Q: What does PW91 give for cubic Laves phase Fe₂Zr?
A: The DOS within ~0.2 eV of EF is 0.886 states/eV per atom, the spin polarization near the Fermi level is -16.16 % and the highest spin moment of any atom is 1.730 Bohr magnetons.
Measurements on it find an ordered moment of 1.56 μB (MgCu2 type, for Fe).

Task: estimate the AM05 result for Zn₂Cd₂Se₂TeS (space group P3m1).
Answer: calculated bandgap 0.46 eV